According to DFT-HSE06, a Ni<sub>3</sub>Nb<sub>2</sub>Si(10-10) slab in P6<sub>3</sub>/mmc (4.2 Å thick film) has a density of states within about 0.2 eV of the Fermi level of 0.843 states/eV per atom. At the DFT-r2SCAN level, HfNiRu5Zn in Amm2 shows a bulk modulus of 234 GPa. According to DFT-PBEsol, CuCdSi<sub>2</sub>P<sub>4</sub> in I-4 has a density of states within about 0.4 eV of the Fermi level of 0.448 states/eV per atom, a shear modulus (Hill average) of 27.62 GPa, a Young's modulus (Hill average) of 75.28 GPa, a highest zone-centre vibration of the computed cell of 465.7 cm⁻¹, an energy of mixing from CuSiP2 and CdSiP2 in the I-42d structure of 32.17 meV/atom and a Poisson's ratio (Hill average) of 0.363. According to PET-OMat-S (machine-learned potential), a Pd<sub>3</sub>Rh(100) slab in I4/mmm (3.9 Å thick film) has a surface energy of 1.65 J/m2. According to DFT-PBEsol, Pd substituting for Ru in RuNi7 in Fm-3m (1 in 4) has a substitution energy of -0.60 eV. According to r2SCAN+rVV10, a ZnAgSc<sub>4</sub>(110) slab in P4/mmm (6.9 Å thick film) has a surface energy of 1.32 J/m2. At the DFT-PBEsol level, a Sn<sub>2</sub>Ti<sub>2</sub>Sc<sub>2</sub>N(001) slab in I4/mmm (7.4 Å thick film) shows a density of states within about 0.2 eV of the Fermi level of 0.766 states/eV per atom. According to r2SCAN+D3(BJ)-ATM, AgScSrSSe<sub>2</sub> in Cmcm has an electron effective mass of 0.75 m_e. According to DFT-r2SCAN, a Mo<sub>5</sub>Sc(100) slab in Cmmm (11.1 Å thick film) has a mean distance to the nearest neighbour of 2.644 Å, a distance between the film's outermost nuclei of 9.449 Å and a shortest distance between two atoms of 2.548 Å. At the DFT-r2SCAN level, a Li dopant on a Mg site (Li<sub>Mg</sub>) (4-fold site) in β′-Mg<sub>9</sub>Si<sub>5</sub> (substituted fraction x = 1/18) shows a density of states within about 0.4 eV of the Fermi level of 0.205 states/eV per atom. According to DFT-HSE06, Cs2InCrI6 in Fm-3m (remark: not the ground state) has a formation energy of -1.14 eV/atom. At the DFT-r2SCAN level, a copper aluminum diselenide(101) slab in P4<sub>2</sub>/m (12.5 Å thick film) shows an electron affinity of 3.49 eV. At the DFT (LDA) level, the (100) surface of YNiZnSi2 in I-4m2 (7.8 Å film) shows a density of states within about 0.2 eV of the Fermi level of 0.524 states/eV per atom. At the SevenNet-0 (machine-learned potential) level, a Zr dopant on a vanadium site (Zr<sub>V</sub>) (15-fold site) in Cr<sub>7</sub>V<sub>6</sub> in R-3m (substituted fraction x = 1/24) shows a substitution energy of 0.58 eV. According to DFT-HSE06, an AlBaGeF(101) slab in P4/nmm (11.6 Å thick film) has an ionization potential of 2.25 eV. At the DFT-HSE06 level, CuAg<sub>8</sub> in P-31m (remark: doubtful: it includes the strain energy of another functional's geometry) shows a formation energy of 0.03 eV/atom. At the DFT-HSE06 level, a Cd dopant on an Al site (Cd<sub>Al</sub>) in AlYGe in I4/mmm (substituted fraction x = 1/10) shows a substitution energy of 0.30 eV. According to DFT-r2SCAN, Tl substituting for Hg (next to 3 Se and 1 Te) in HgZnSeTe in R3m (1 in 8) has a computed gap between filled and empty levels of 0.000 eV. According to PET-OMat-S (machine-learned potential), a Ni<sub>4</sub>Co<sub>2</sub>La<sub>3</sub>(010) slab in C2/m (7.9 Å thick film) has a surface energy of 1.32 J/m2. According to MVS, a Co<sub>2</sub>CuSrF<sub>8</sub>(010) slab in Cmmm (7.2 Å thick film) has a magnetic moment of 0.58 μB/atom. At the DFT-r2SCAN level, an Ag dopant on an In site (Ag<sub>In</sub>) in InTa<sub>3</sub> in Pm-3n (substituted fraction x = 1/8) shows a substitution energy of 0.83 eV. At the DFT-HSE06 level, the neutral Nb self-interstitial (Nb<sub>i</sub>) in Ru<sub>3</sub>Nb<sub>2</sub>Y in P4/mmm (24-atom supercell, elemental reference states) (remark: doubtful: it includes the strain energy of another functional's geometry) shows a formation energy of 5.41 eV. At the DFT-PBEsol level, an I dopant on a S site (I<sub>S</sub>) (site 3 of 3) in SnAgLa<sub>3</sub>S<sub>7</sub> in P6<sub>3</sub> (substituted fraction x = 1/28) (remark: doubtful: the moment doesn't fit the electron count, so bands are partly filled on this k-mesh) shows a net spin moment of the cell of 0.888 μB and a largest spin moment on one atom of 0.139 μB. According to AM05, ZnCuP<sub>2</sub>O<sub>7</sub> in C2 has a computed widest gap near the Fermi level of 3.114 eV and a computed gap between filled and empty levels of 0.059 eV.